Simulation summary

Q: What does DFT (r2SCAN) give for sulfur on the nitrogen site complexed with carbon on the nitrogen site in aluminum nitride (AlN) (charge 0, Cs symmetry, atom: the defect's C, with 4 Al as neighbours)?
A: The largest wavenumber from the one-atom partial Hessian (rest of the lattice frozen) is 784 1/cm, the ν̃_E (intermediate-stiffness axis, all other atoms fixed) is 779 1/cm and the lowest vibrational wavenumber from the single-atom partial Hessian (all other atoms frozen) is 719 1/cm.

Q: What does HSE06 on r2SCAN geometries give for a Ga atom (bonded to 4 O at 1.80 to 1.89 Å) (the higher in coupling of 2 such) in amorphous Ga-Zn oxide (Ga:Zn = 5:1) (defect-free, quenched sample 4) (remark: such values missed their lab check; a learned potential made the glass)?
A: The quadrupole interaction constant C_Q of the ⁷¹Ga nucleus is 17.6 MHz.

Task: estimate the DD-PBE0 on HSE06 geometries result for tantalum in an interstitial position in alpha-Al<sub>2</sub>O<sub>3</sub> (charge -1, spin 1, about C1 symmetry, nucleus: O with 4 Al at 1.82 to 2.14 Å, 3.23 Å from the atom with the most spin) (remark: this charge is never the stable one; the ground state is unsure).
Answer: isotropic hyperfine interaction with the oxygen-17 nucleus -21.9 MHz, uniaxial hyperfine constant b of the oxygen-17 nucleus (A∥ = a + 2b) -2.34 MHz, quadrupolar coupling constant χ of oxygen-17 2.45 MHz and Voronoi spin population of the atom 0.051 electrons

Task: estimate the ωB97M-V//r2SCAN+rVV10 result for H<sub>2</sub> on a Ge(100)-(2×1) slab whose dimers each hold one OH and one H, with all OH on the same side of the row (coverage 0.78 per nm², intact) (remark: not checked against measurements).
Answer: adsorbate binding energy E<sub>b</sub> (more negative = stronger binding) -0.11 eV

Task: estimate the optB88-vdW on rev-vdW-DF2 geometries result for an ordered monolayer of the carboxylic acid C5H10O2 (R-COOH → RCOO* + ½ H2, R = butyl) on bare TiC(100) surface (3.57 molecules per nm², 1 per cell) (remark: not checked against measurements).
Answer: ΔE<sub>rxn</sub> per molecule (vs uncoated surface + gas, negative if favourable) -1.61 eV

Q: What does HSE06 ΔSCF on r2SCAN geometries give for Zr on Hf's site next to interstitial Li in monoclinic HfO2 (P21/c) (charge +1, atom: Zr with 7 O at 2.06 to 2.25 Å, part of the defect) (remark: such values missed their lab check, which had only other elements)?
A: The ΔE<sub>B</sub>(Zr 3d) relative to Zr_Hf (q = 0) is 0.27 eV.

Task: estimate the rev-vdW-DF2 result for the band of the symmetric Ge-H stretch of GeH3 bonded to Si (mixed with the symmetric Ge-H stretch of GeH3 bonded to Ge; one mode per cell) at the reacting site after the step Ge2H6(g) → GeH3* + GeH3* (at two bonded surface atoms (bare Si and bare Ge)) on Si(110) covered with hydrogen except at the reacting site (1.3 nm² cell) (remark: the product may have lower forms).
Answer: mean bond length ⟨r⟩ of the stretching bonds 1.545 angstrom

Q: What does a mean-field microkinetic model on RPBE//rev-vdW-DF2 (worse than guessing on published processes) give for thermal atomic layer deposition of iridium on the Ir(100) surface from CpIr(η4-C4H6) followed by O<sub>2</sub> (doses: 10 Pa for 2 s then 100 Pa for 10 s, with 5 s purges) (remark: this model missed its lab check; depends on steps whose barriers are unknown; the model has no sink for the precursor's carbon, so any that stays limits growth; etching; that may be false, as this functional puts deposition too far uphill; etching may be this functional's error)?
A: The net growth per cycle of iridium at a deposition temperature of 100 °C is -20000 atoms/nm², the net growth per cycle of iridium at a deposition temperature of 200 °C is -1.2e+07 atoms/nm², the net growth per cycle of iridium at a deposition temperature of 300 °C is -8.8e+06 atoms/nm² and the net growth per cycle of iridium at a deposition temperature of 400 °C is -6.5e+06 atoms/nm².

Q: What does r2SCAN+rVV10//rev-vdW-DF2 give for HCOOH* → CHOH* + O* on Mo(110) already carrying 7.1 × 10¹⁴ CO/cm² (1.12 nm² cell) (remark: the same calculation in rev-vdW-DF2 missed its lab check on clean surfaces' barriers; the barrier may be far too high, as the top wasn't joined to the reactant; no saddle, as the path falls straight to the products)?
A: The proposed-path barrier height above the adsorbed initial state is 0.45 eV and the peak energy of the proposed pathway relative to the adsorbed products at infinite separation is 1.65 eV.

Q: What does DD-PBE0 on HSE06 geometries give for vanadium in an interstitial position in zinc-blende SiGe (No. 216) (an ordered alloy, charge +2, spin 3/2, about Td symmetry, nucleus: Si with 4 Ge at 2.40 Å, 6.07 Å from the atom with the most spin, mean of 12 alike) (remark: the isotropic part lacks core polarization)?
A: The ²⁹Si Fermi contact term is -1.18 MHz and the axial spin-dipolar term b of the ²⁹Si A-tensor (A∥ = a<sub>iso</sub> + 2b) is -0.23 MHz.

Q: What does DFT (r2SCAN) give for L1₂ Al<sub>3</sub>Sc Σ11 (113)[1-10] symmetric tilt grain boundary with Ta replacing Al (0.9 solute atoms per nm²) (remark: not checked against measurements)?
A: The E<sub>seg</sub> at the most stable site vs. the same site type in bulk Al<sub>3</sub>Sc (negative if bound) is -0.35 eV.

Task: estimate the r2SCAN on r2SCAN+rVV10 geometries result for an O atom (in HO2; bonded to O, and to S of the surface) of reacted O3 (split into HO2 (with H from the slab, on S) and HOS (with SH from the slab, on Zn)) on zb-ZnS(110) with one H<sub>2</sub>S per outermost Zn, 1/3 dissociated into SH + H (coverage 0.82 per nm²) (remark: the surface is metastable, as it has a lower form; other products may be lower).
Answer: net Bader charge of the oxygen atom in the ground state -0.68 e